SCAN+rVV10 predicts that a neutral vacant Hf site (VHf) in Hf3CrAl3Ge2 (P31m) (27-atom cell, chemical potentials of the pure elements) (remark: doubtful: it includes the strain energy of another functional's geometry) has an energy of formation of 1.9 eV. r2SCAN gives a neutral Bi-on-Hf antisite (BiHf) in Hf6PtBi (Pm-3) (32-atom cell, chemical potentials of the pure elements) an energy of formation of 1.0 eV. HSE06 gives a neutral Ga-on-Mn antisite (GaMn) (11-fold site) in Mn3Ga4 (R-3m) (28-site supercell, μ_Ga at the Ga-rich limit) (remark: doubtful: it includes the strain energy of another functional's geometry) an energy of formation of 0.7 eV. r²SCAN+SOC gives a neutral C vacancy (next to 3 Nb and 3 Ti) in Ti2WNb2C5 (R3m) (40-atom cell, from the pure elements) (remark: doubtful: it includes the strain energy of another functional's geometry) an energy of formation of 0.8 eV. SevenNet-0 (machine-learned potential) gives a neutral Ba vacancy in Ba2Zr3O8 (C2/m) (26-atom cell, from the pure elements) an energy of formation of 8.8 eV. HSE06 gives a neutral Pt-on-Al antisite (PtAl) (4-fold site) in CaPtPdAl2 (P4/nmm) (30-atom cell, chemical potentials of the pure elements) (remark: doubtful: it includes the strain energy of another functional's geometry) an energy of formation of 0.8 eV. PET-OMAD-S (machine-learned potential) predicts that a neutral Zn interstitial in Zn8SeTe7 (Cm) (32-atom cell, from the pure elements) has an energy of formation of 1.5 eV. PBEsol predicts that a neutral H interstitial in U2PdS4 (Fdd2) (28-atom cell, from the pure elements) has an energy of formation of 0.4 eV. r²SCAN+SOC gives a neutral vacant Ta site (VTa) (next to 4 Ru and 10 Ta) in Ta2Ru (Cmcm) (36-site supercell, μ_Ru at the Ru-rich limit) (remark: doubtful: it includes the strain energy of another functional's geometry) an energy of formation of 2.1 eV. r²SCAN-L predicts that a neutral vacant Ag site (VAg) (site 5 of 5) in Ag12Zn3Ga (P4/mmm) (32-atom cell, chemical potentials of the pure elements) (remark: doubtful: it includes the strain energy of another functional's geometry) has an energy of formation of 0.4 eV. HSE06 gives a neutral vacant Lu site (VLu) in LuSi2NbO8 (I-4) (60-atom cell, chemical potentials of the pure elements) an energy of formation of 16.4 eV. PET-OMat-S (machine-learned potential) predicts that a neutral Ti antisite on the I site in orthorhombic TiBr2I (Ama2) (32-atom cell, from the pure elements) (remark: doubtful: it includes the strain energy of another functional's geometry) has an energy of formation of 2.3 eV. SCAN gives a neutral Te vacancy (site 1 of 3) in Cd6STe5 (C222) (24-atom cell, from the pure elements) (remark: doubtful: it includes the strain energy of another functional's geometry) an energy of formation of 2.6 eV. r²SCAN+D3(BJ)-ATM gives a neutral Ca vacancy in Ca2ZnSn (P4/mmm) (32-atom cell, from the pure elements) an energy of formation of 1.8 eV. HSE06 predicts that a neutral vacant S site (VS) (site 2 of 4) in Zn7S4Te3 (R3m) (42-atom cell, chemical potentials of the pure elements) (remark: doubtful: it includes the strain energy of another functional's geometry) has an energy of formation of 4.0 eV. PBEsol predicts that a neutral Ga-on-Rh antisite (GaRh) (site 1 of 2) in MnRh2Ga4 (P4/mmm) (28-atom cell, chemical potentials of the pure elements) (remark: doubtful: the cells may be in different spin or electronic states, so their differences needn't come from the stated change) has an energy of formation of 1.9 eV.